Calculated properties

Q: What does LDA give for the (001) surface of HfZr2N3 (space group I4/mmm) (13.7 Å film) (remark: doubtful: it includes the strain energy of another functional's geometry)?
A: The surface energy σ is 1.9 J/m2.

Q: What does PBEsol give for a (11$\bar{2}$0)-oriented surface of Sn$_{2}$AuPd (space group P$\bar{3}$m1) (8.3 Å thick film)?
A: The surface energy σ is 1.0 J/m2.

Task: estimate the PBEsol result for a (11$\bar{2}$0)-oriented surface of In$_{2}$AuAgO$_{4}$ (space group P$\bar{6}$m2) (4.9 Å thick film).
Answer: surface energy σ 1.0 J/m2

Task: estimate the PET-MAD-S 1.6 (machine-learned potential) result for the (110) surface of AgCuNiSn (space group F-43m) (8.9 Å film).
Answer: surface energy σ 0.9 J/m2

Q: What does MACE-MPA-0 (machine-learned potential) give for a (100)-oriented surface of B27 titanium monosilicide (16.3 Å thick film)?
A: The surface energy σ is 2.3 J/m2.

Q: What does r2SCAN give for a (010)-oriented surface of Ti$_{3}$HfN$_{4}$ (space group C2/m) (7.7 Å thick film) (remark: doubtful: it includes the strain energy of another functional's geometry)?
A: The surface energy σ is 3.0 J/m2.

Q: What does PBE give for the (11-20) surface of NbSiC2 (space group P3m1) (8.0 Å film)?
A: The surface energy σ is 1.9 J/m2.

Task: estimate the PET-MAD-S 1.6 (machine-learned potential) result for a (010)-oriented surface of TiZrSi$_{2}$ (space group Pmc2$_{1}$) (10.4 Å thick film).
Answer: surface energy σ 2.4 J/m2

Q: What does optB86b-vdW give for a (001)-oriented surface of NbTiN$_{2}$ (space group I4$_{1}$/amd) (8.6 Å thick film) (remark: doubtful: it includes the strain energy of another functional's geometry)?
A: The surface energy σ is 1.7 J/m2.

Task: estimate the PET-OMAD-S (machine-learned potential) result for a (010)-oriented surface of SnAg$_{2}$BaSe$_{4}$ (space group I222) (7.4 Å thick film).
Answer: surface energy σ 0.2 J/m2

Task: estimate the PBEsol result for a (001)-oriented surface of HfO$_{2}$ (hafnium oxide) (space group Pbca) (10.2 Å thick film) (remark: doubtful: it includes the strain energy of another functional's geometry).
Answer: surface energy σ 1.8 J/m2

Task: estimate the PBEsol result for a (110)-oriented surface of Li (lithium) (space group Im$\bar{3}$m) (9.7 Å thick film).
Answer: surface energy σ 0.5 J/m2

Task: estimate the r2SCAN result for a (010)-oriented surface of NiCoSi$_{2}$ (space group Pmc2$_{1}$) (17.5 Å thick film) (remark: doubtful: it includes the strain energy of another functional's geometry).
Answer: surface energy σ 3.2 J/m2

Q: What does PBEsol give for the (100) surface of Zr4CAs4 (space group I4/mmm) (9.3 Å film)?
A: The surface energy σ is 0.7 J/m2.

Task: estimate the r2SCAN result for a (10$\bar{1}$1)-oriented surface of Sr$_{4}$Ba (space group R$\bar{3}$m) (10.9 Å thick film).
Answer: surface energy σ 0.4 J/m2

Q: What does PBEsol give for the (11-20) surface of In3Al2P3As2 (space group R3m) (4.1 Å film)?
A: The surface energy σ is 0.6 J/m2.

Task: estimate the PBEsol result for a (11$\bar{2}$0)-oriented surface of TiHf$_{2}$CN$_{2}$ (space group P3m1) (4.7 Å thick film).
Answer: surface energy σ 3.5 J/m2

Q: What does PBEsol+D3(BJ) give for a (110)-oriented surface of GeSiO$_{4}$ (space group I4$_{1}$md) (8.6 Å thick film) (remark: doubtful: it includes the strain energy of another functional's geometry)?
A: The surface energy σ is 1.6 J/m2.

Task: estimate the SevenNet-0 (machine-learned potential) result for a (010)-oriented surface of Ti$_{4}$CN$_{3}$ (space group C2/m) (6.0 Å thick film).
Answer: surface energy σ 2.7 J/m2

Q: What does PET-OMAD-S (machine-learned potential) give for a (100)-oriented surface of Sn$_{6}$Ge$_{3}$PbSi$_{2}$ (space group C2) (19.9 Å thick film)?
A: The surface energy σ is 0.8 J/m2.

Task: estimate the r2SCAN result for the (100) surface of RuCoGeSi (space group P21) (9.2 Å film) (remark: doubtful: it includes the strain energy of another functional's geometry).
Answer: surface energy σ 2.2 J/m2

Task: estimate the PBE result for a (11$\bar{2}$0)-oriented surface of BaHfSbBi (space group R3m) (6.6 Å thick film).
Answer: surface energy σ 0.6 J/m2

Q: What does PBE give for a (100)-oriented surface of Cd$_{2}$Pb$_{3}$Te$_{5}$ (space group C2/m) (19.2 Å thick film) (remark: doubtful: it includes the strain energy of another functional's geometry)?
A: The surface energy σ is 0.3 J/m2.

Q: What does PW91 give for a (10$\bar{1}$0)-oriented surface of PtScMgSi (space group P6$_{3}$mc) (3.7 Å thick film) (remark: doubtful: it includes the strain energy of another functional's geometry)?
A: The surface energy σ is 1.5 J/m2.

Task: estimate the LAK result for the (100) surface of Pb2SnTiO6 (space group I4/m) (8.5 Å film) (remark: doubtful: it includes the strain energy of another functional's geometry).
Answer: surface energy σ 1.1 J/m2

Task: estimate the LDA result for a (110)-oriented surface of AlGaAs$_{2}$ (space group Pmn2$_{1}$) (10.8 Å thick film) (remark: doubtful: it includes the strain energy of another functional's geometry).
Answer: surface energy σ 1.2 J/m2

Task: estimate the TPSS result for a (001)-oriented surface of SnHfO$_{4}$ (space group P2$_{1}$/m) (13.6 Å thick film) (remark: doubtful: it includes the strain energy of another functional's geometry).
Answer: surface energy σ 1.1 J/m2

Task: estimate the PBE+D3(BJ) result for a (11$\bar{2}$0)-oriented surface of BiAlO$_{3}$ (space group R$\bar{3}$) (5.0 Å thick film) (remark: doubtful: it includes the strain energy of another functional's geometry).
Answer: surface energy σ 1.0 J/m2

Task: estimate the PBEsol result for a (11$\bar{2}$0)-oriented surface of wurtzite indium nitride (7.1 Å thick film).
Answer: surface energy σ 1.4 J/m2

Q: What does MACE-MPA-0 (machine-learned potential) give for a (11$\bar{2}$0)-oriented surface of CoAl (cobalt aluminide) (space group R$\bar{3}$m) (8.0 Å thick film)?
A: The surface energy σ is 1.8 J/m2.

Task: estimate the PET-MAD-S 1.6 (machine-learned potential) result for a (110)-oriented surface of Pb$_{4}$Pd (space group Ccce) (8.8 Å thick film).
Answer: surface energy σ 0.5 J/m2

Q: What does LDA give for a (100)-oriented surface of In$_{5}$N$_{2}$P$_{2}$As (space group I$\bar{4}$m2) (3.9 Å thick film) (remark: doubtful: it includes the strain energy of another functional's geometry)?
A: The surface energy σ is 0.6 J/m2.